Simulation summary

r²SCAN gives CaSb2O4 (space group P42/mbc) a K_0 of 40 GPa.
r²SCAN gives CsCl-type ReTi a K_0 of 241 GPa.
r²SCAN predicts that Ir3La3Si7 (space group Amm2) has a K_0 of 130 GPa.
r²SCAN gives SnBe2GeP4 (space group I-4) a K_0 of 84 GPa.